{"formula": "α-aluminum oxide", "sg": "R-3c", "case": "substitutional Mo on the Al site, spin-polarized, total moment 3 μB at charge state 0 and 2 μB at charge state -1", "xc": "DD-r2SCAN + one-dimensional multiphonon theory with HSE06 coupling", "remark": "the carrier changes its orbital on the way; from an extrapolated curve; such values missed their lab check badly, and real capture can be far faster", "direct non-radiative multiphonon capture cross-section for electrons at 300 K, defect initially in charge state 0 [cm²]": 1.1e-18}
{"formula": "zincblende zinc(II) selenide", "case": "selenium–zinc divacancy, global-minimum configuration found for each charge state", "xc": "HSE06", "remark": "not checked against measurements", "P_min (q = 0), lowest principal value of the elastic dipole tensor Pij (P > 0 for expansion) [eV]": -0.4, "second-largest principal component of the elastic dipole tensor for charge state 0 (positive if the defect expands the lattice) [eV]": 2.0, "highest principal component of the elastic dipole tensor, P_max (charge state 0, positive for expansion of the host) [eV]": 2.0}